Simulation summary

SnC (space group R3m), -0.75% biaxial strain in the (0001) plane by PET-MAD-S 1.6+D3(BJ) (machine-learned potential) => E<sub>strain</sub> 1.955 meV atom⁻¹, mean in-plane stress σ<sub>∥</sub> (positive = tensile) -2.627 GPa
rutile (titanium dioxide), +1% uniaxial strain parallel to [001] by rSCAN => E<sub>strain</sub> 1.211 meV atom⁻¹, uniaxial stress σ (positive in tension) 3.936 GPa